- Si-site B at the Σ11 symmetric tilt grain boundary with (113) boundary plane and [1-10] tilt axis in fluorite CoSi2, one solute atom per 0.94 nm²: DFT (PBEsol) (remark: not checked against measurements; the fracture surfaces are metastable) free-surface minus interface segregation energy per solute atom (Rice-Wang, negative = embrittling), with the solute at its as-cleaved surface site 0.72 eV
- intermetallic ZrNi2Al5 (space group I4/mmm, no. 139): DFT (PBEsol) (remark: not checked against measurements) AFS (sum of spin-up and spin-down) 18.2 Å⁻², average carrier speed at the Fermi level 5.79 ×10⁵ m/s, Fermi-level DOS per atom 0.301 states/(eV atom)
- reaction GeCl3(NH2)(g) + e⁻ → GeCl2(NH2)⁺(g) + Cl(g) + 2e⁻: PBE0-D3(BJ)//ωB97X-D3(BJ) (remark: not checked against measurements) thermodynamic threshold energy at 0 K 11.51 eV
- Mo(110) (bare) versus the hydroxylated monoclinic ZrO2(-111) surface (4.5 bridging OH groups per nm²), initial uptake of MoCl5 after the inhibitor pyridine (100 Pa; a full layer wherever it stays), precursor at 10 Pa: transition-state theory on optB88-vdW//r2SCAN+rVV10 (no better than guessing on published processes) (remark: r2SCAN+rVV10 missed its lab check on sticking probabilities; first steps on ideal surfaces, not a film's selectivity; the limits are for a further step that takes 1 s or no time; this approach missed its lab check on selectivity; uptake on Mo(110) may be too high; uptake on ZrO2 may be too high) lower bound on log10 of the ratio of uptake rates, Mo(110) to ZrO2, at 400 °C -6.7, lower bound on log10 of the ratio of uptake rates, Mo(110) to ZrO2, at 550 °C -8.7, upper bound on log10 of the uptake-rate ratio, Mo(110) to ZrO2, at 400 °C 0.0, upper bound on log10 of the uptake-rate ratio, Mo(110) to ZrO2, at 550 °C 0.0
- gas-phase reaction MoO2(acac)2 → MoO2(acac) + acac, acac: acetylacetonate: a collision-limit estimate on ωB97M-V//PBE0-D3(BJ) with Lindemann falloff (remark: not checked against measurements) common logarithm of an upper bound to k in s⁻¹ at 300 °C, N2 bath gas at 100 Pa -5.7
- CsCl-type SrCd, r2SCAN structure: r2SCAN with spin–orbit coupling + Boltzmann transport with a constant mean free path (remark: not checked against measurements) transverse orbital magnetoresistance ratio averaged over three axes for field times mean free path of 100 T nm 1.3 %, transverse orbital magnetoresistance ratio averaged over three axes for field times mean free path of 1000 T nm 30 %, longitudinal orbital MR (three-axis average, field × mean free path = 100 T nm) 0.26 %, longitudinal orbital MR (three-axis average, field × mean free path = 1000 T nm) 5.9 %
- W(110) (clean surface), reaction Hf(NMe2)4 → Hf(NMe2)3* + NMe2* (Hf(NMe2)4 = tetrakis(dimethylamido)hafnium) at a full inhibitor layer of ethanethiol (bound by EtSH → C2H5S* + ½ H2; 6.1 per nm²), 1.48 nm² cell, gas at 10 Pa: transition-state theory on optB88-vdW//r2SCAN+rVV10 (remark: not checked against measurements; from a constrained structure, not a true saddle; the final products' energy is unknown; the inhibitors move aside, over an unknown barrier; with estimated vibrations) log10 of the net rate per site in s⁻¹ at 150 °C, ignoring competing reactions -47.3, log10 of the net rate per site in s⁻¹ at 250 °C, ignoring competing reactions -39.6, log10 of the net rate per site in s⁻¹ at 350 °C, ignoring competing reactions -34.4
- perovskite PbTiO3, (001) film at +3% biaxial strain, space group Pmc21, pseudocubic axes a ≤ b: DFT (PBEsol) (remark: not checked against measurements; functionals give different space groups; the cell is polar, so this may be a frozen ferroelectric's response) point-charge polarization with formal ionic charges 57.6 μC/cm²
- N2H4 adsorbed on bare θ-TaN(0001), ending in Ta, coverage 1.12 per nm², reacted: split into 2 × NH2 (on Ta), 1 N-N bond opened: r2SCAN+rVV10 (remark: this method missed its lab check; the surface is metastable, as it has a lower form; other products may be lower) adsorption energy of the reacted state relative to the gas-phase molecule (negative if exothermic) -6.16 eV
- bare Ru(0001) slab, O atom (bonded to H and C) of intact adsorbed EtCOOH, coverage 0.99 per nm²: r2SCAN on r2SCAN+rVV10 geometries ground-state q_Bader(O) -1.23 e, Bader charge of O with the core hole (hole charge included) -0.79 e, adsorbate Bader electron gain in the core-hole state (overstates charge transfer) 0.63
- amorphous SiBCN with 8% H (modelled as Si28B24N54C8H10), reaction B-N + H2 → B-H + H-N of one molecule with one B-N bond, at one 1.46 Å bond picked as typical, with the attacked B bonded to 2 N and 1 C, and the leaving N to 2 B and 1 Si at angles of 113° and 137° to the bond: r2SCAN on r2SCAN+rVV10 geometries (remark: the same calculation in r2SCAN+rVV10 missed its lab check on reaction energies; the glass is a bond-switching model; this glass's gap and easiest reactions may be those of defects) E(product) − E(empty glass) − E(free molecule) -0.22 eV
- isolated Ca atom on free-standing monolayer h-BN with a tetravacancy (one N and its 3 neighbours removed) whose 6 rim sites are occupied by O, where it lands, in a periodic sheet of 68 atoms: HSE06+rVV10 on r2SCAN+rVV10 geometries E_HOMO − E_vac (atom side) -2.30 eV, LUMO energy referenced to vacuum at the atom-bearing face -1.48 eV